At the rev-vdW-DF2 level, ordered SnSTe$_{0.5}$Se$_{0.5}$ [Pmc2$_{1}$, No. 26] shows a DOS near E$_{F}$ (about ±0.4 eV) of 0.212 states/eV per atom.
According to PBEsol, RhIrZrMg [P$\bar{4}$2m, No. 111] has a DOS near E$_{F}$ (about ±0.4 eV) of 0.322 states/eV per atom.
According to MS-B86bl, CrTi$_{2}$CN$_{2}$ [Fmm2, No. 42] has a DOS near E$_{F}$ (about ±0.4 eV) of 0.267 states/eV per atom and a highest spin magnetic moment among all atomic sites of 2.385 μB.
According to PBEsol, Ru$_{6}$FeW [P4/mmm, No. 123] (remark: not the ground state) has a DOS near E$_{F}$ (about ±0.4 eV) of 1.124 states/eV per atom and a highest spin magnetic moment among all atomic sites of 1.760 μB.